With ωB97M-V//r²SCAN+rVV10, we obtain for the reaction Si-H* + HfCl4 → Si-Cl* + HfHCl3 on α-cristobalite SiO2(101) surface with 4.9 Si-H groups per nm² (supercell area of 1.63 nm²) (remark: r2SCAN+rVV10 missed its lab check on barriers) an activation barrier (from the adsorbed state) of 1.05 eV and a transition-state energy (relative to the separated reactants) of 0.61 eV.
With RPBE//r²SCAN+rVV10, we obtain for the etch step (*Si)2(*SiCl)Si• + NF3(g) → (*Si)2(*SiCl)SiF + NF2(g) (the dangling bond taking F from NF3) on (100) silicon with a 2×1 dimer reconstruction and every dimer atom singly Cl-terminated (in-plane cell area of 1.18 nm²) (remark: r2SCAN+rVV10 missed its lab check on barriers; semilocal DFT tends to lower or remove radicals' barriers) an activation barrier (from the adsorbed state) of 0.08 eV, a transition-state energy (relative to the separated reactants) of 0.16 eV, a reverse barrier (from the adsorbed products) of 3.05 eV and an overall barrier (largest rise from any state to a later one, desorption included) of 0.16 eV.